First-principles data

Calculations on CaIr2O6 (P-31m, no. 162) with DFT-PBEsol (remark: doubtful) yield a formation enthalpy of -1.32 eV atom⁻¹.

With DFT-PBEsol, we obtain for BeHgS2 (I-42d, no. 122) a static relative permittivity of 14.1.